Calculated properties

r²SCAN+D3(BJ) gives HfZr₂S₂Te₃Se in Cm, monoclinic a density of states within about 0.4 eV of the Fermi level of 0.156 states/eV per atom, a shear modulus (Hill average) of 19.35 GPa, a Young's modulus (Hill average) of 46.48 GPa and a Poisson's ratio (Hill average) of 0.201.
WC gives Zr₃Pt₄ in R3̄, rhombohedral a density of states within about 0.4 eV of the Fermi level of 0.667 states/eV per atom.
r²SCAN+D3(BJ)-ATM gives the neutral V_Te defect (site 2 of 3) in ZrTaSeTe₃ in P3m1, trigonal (24-atom cell) a density of states within about 0.4 eV of the Fermi level of 0.565 states/eV per atom.
HSE06 predicts that the Ta_Cu defect (site 1 of 2) in famatinite Cu₃SbS₄ in I4̄2m, tetragonal (1 in 12) has a density of states within about 0.4 eV of the Fermi level of 0.114 states/eV per atom.
HSE06 gives NiCu2Zn3 in P-3m1 a density of states within about 0.4 eV of the Fermi level of 0.258 states/eV per atom.
r2SCAN gives the neutral Cᵢ defect in TaPd₆Te in P4/mmm, tetragonal (32-atom cell) a density of states within about 0.4 eV of the Fermi level of 0.445 states/eV per atom.
LDA gives a neutral Au vacancy (site 2 of 5) in Au12AgZn3 in P4/mmm (32-atom cell) a density of states within about 0.4 eV of the Fermi level of 0.280 states/eV per atom.
optB86b-vdW gives Ge substituting for Al in NbWAlC in P-3m1 (1 in 8) a density of states within about 0.4 eV of the Fermi level of 0.451 states/eV per atom.
r2SCAN predicts that Sc₃Fe₂Cu in P4/mmm, tetragonal (remark: doubtful: the average over energy may be far from the value at the Fermi level itself, and can even change the other way) has a density of states within about 0.4 eV of the Fermi level of 0.760 states/eV per atom.
HSE06 predicts that NbCo₃Ni₃Al in Amm2, orthorhombic has a density of states within about 0.4 eV of the Fermi level of 0.375 states/eV per atom, a spin polarisation near the Fermi level of -23.38 % and a largest spin moment on one atom of 1.918 μB.
HSE06 gives Zr substituting for Hf (site 2 of 2) in BaHf3N4 in P63/mmc (1 in 18) a density of states within about 0.4 eV of the Fermi level of 0.219 states/eV per atom.
HSE06 gives Y₅S₆ in C2/m, monoclinic a density of states within about 0.4 eV of the Fermi level of 0.304 states/eV per atom.
LDA+U gives PuBr₃ in Cmcm, orthorhombic (remark: doubtful) a density of states within about 0.4 eV of the Fermi level of 0.004 states/eV per atom.
vdW-DF-cx predicts that Ti₅P₃ in P6₃/mcm, hexagonal has a density of states within about 0.4 eV of the Fermi level of 0.848 states/eV per atom.
HSEsol predicts that the Sb_Te defect (site 1 of 2) in Pt₅S₂Se₆Te₂ in P1, triclinic (1 in 4) has a density of states within about 0.4 eV of the Fermi level of 0.137 states/eV per atom.
r2SCAN predicts that the neutral Caᵢ defect in CaFeB in P4/nmm, tetragonal (24-atom cell) has a density of states within about 0.4 eV of the Fermi level of 0.540 states/eV per atom, a spin polarisation near the Fermi level of -35.12 %, a net spin moment of the cell of 6.696 μB and a largest spin moment on one atom of 1.091 μB.